Simulation summary

Task: estimate the r2SCAN+rVV10 result for NH adsorbed on Ru(0001), with a full layer of H in fcc hollows (coverage 0.99 per nm², intact) (remark: not checked against measurements; at best metastable, as a reacted form is lower in r2SCAN+rVV10; a bond of the surface opens).
Answer: E_ad (negative values indicate attraction to the surface) -3.88 eV

Q: What does ωB97M-V/SMD//B3LYP-D4 give for the first transition state in the aqueous cleavage of the Zn-O bond of Zn(OH)(H2O)2-OSn(OH)3 (a cluster model of an oxide of In, Ga, Zn or Sn, such as IGZO or ITO) by F⁻ (3 further explicit waters, etchant at 1 mol/L, a path on which the metal first binds the new group; at this point: Zn-F forms)?
A: The Wiberg bond index of the Zn–O bond to the leaving group is 0.15, the IAO partial charge of the central Zn is 1.55 e, the leaving O atom charge (IAO) is -0.99 e and the Wiberg index of the developing Zn···F bond is 0.03.